At the r²SCAN level, RuW2HfO8 in Cmm2 shows a density of states within about 0.4 eV of the Fermi energy of 0.329 states/eV per atom.